First-principles data

Br-passivated 2×1 Si(100) surface with each dimer atom capped by a single Br, one impact of a neutral 15 eV Ar atom, incident along the normal, on a line that passes 0.93 Å from Br 2.1 Å above the top and 0.70 Å from Si at the top, slab at 0 K, at the moment of the greatest force on the projectile by r2SCAN+rVV10 on r2SCAN geometries (remark: not checked against measurements; one trajectory, not a mean) → potential energy U, with U = 0 for the slab at rest and the projectile infinitely far away 8.32 eV
Pt(111) without adsorbates, one impact of a neutral 6.8 eV Xe atom, at peak projectile force in an impact at 45° to the surface normal on a slab at 0 K, incoming line at perpendicular distances of 0.89 and 1.11 Å from two uppermost Pt atoms by r2SCAN+rVV10 on r2SCAN geometries (remark: not checked against measurements; one trajectory, not a mean) → potential energy U, with U = 0 for the slab at rest and the projectile infinitely far away 3.03 eV
(0001) surface of graphite, one impact of a neutral 14 eV Ar atom, at peak projectile force in an impact at 60° to the surface normal on a slab at 0 K, incoming line at perpendicular distances of 1.74 and 1.03 Å from two uppermost C atoms by r2SCAN meta-GGA (remark: not checked against measurements; one trajectory, not a mean) → potential energy U, with U = 0 for the slab at rest and the projectile infinitely far away 2.52 eV
clean m-HfO$_2$($\bar{1}$11), one impact of a neutral 35 eV Ar atom, incident along the normal, aimed at a point 0.1 Å from the highest atom, which is O, on a line that passes 0.10 Å from O at the top and 1.82 Å from Hf 0.9 Å below the top, slab at 0 K, at the moment of the greatest force on the projectile by r2SCAN meta-GGA (remark: not checked against measurements; one trajectory, not a mean) → potential energy U, with U = 0 for the slab at rest and the projectile infinitely far away 14.86 eV
W(100) without adsorbates, one impact of a neutral 15 eV He atom, incident along the normal, on a line that passes 0.70 Å from W at the top and 1.57 Å from W 1.5 Å below the top, slab at 0 K, at the moment of the greatest force on the projectile by RPBE on r2SCAN geometries (remark: not checked against measurements; one trajectory, not a mean) → potential energy U, with U = 0 for the slab at rest and the projectile infinitely far away 10.42 eV
amorphous SiO2 with 1.4 free OH per nm², one impact of a neutral 15 eV Ar atom, incident along the normal, aimed at a point 0.1 Å from the highest Si atom, on a line that passes 1.28 Å from O at the top and 1.96 Å from H 0.1 Å above the top, slab at 0 K, at the moment of the greatest force on the projectile by RPBE on r2SCAN geometries (remark: not checked against measurements; one trajectory, not a mean; a learned potential made the glass) → potential energy U, with U = 0 for the slab at rest and the projectile infinitely far away 7.96 eV